{"compound": "MgNb2S4", "space_group": "Pnnm", "system": "(001) surface, 5.0 Å film", "method": "TASK", "ionisation energy [eV]": 4.43}
{"compound": "(11-20)-oriented BInP2 surface", "space_group": "No. 160", "system": "7.3 Å film", "method": "r2SCAN", "ionisation energy [eV]": 5.27}
{"compound": "(0 1 0)-oriented MgSe4TeZn4 surface", "space_group": "No. 8", "system": "4.1 Å film", "method": "r2SCAN", "ionisation energy [eV]": 6.06}
{"compound": "Mo2SeS3", "system": "sheet", "method": "PBEsol", "remark": "doubtful", "ionisation energy [eV]": 5.97}